Computed values

| crystal | system | theory | remark | result |
|---|---|---|---|---|
| isolated neutral Sc–Fe atom pair | for the lowest-energy unrestricted determinant found | scalar-relativistic r2SCAN | - | ⟨S²⟩ value at R = 1.8 Å 1.14 |
| the gas-phase insertion RhCl3 + SiH2 → Rh(SiH2Cl)Cl2 | - | PBE0-D3(BJ)//ωB97X-D3(BJ) | the same calculation in ωB97M-V missed its lab check on transition metals' reaction enthalpies; a ground state's spin is unsure | Δ_rH(298 K) -427.0 kJ/mol |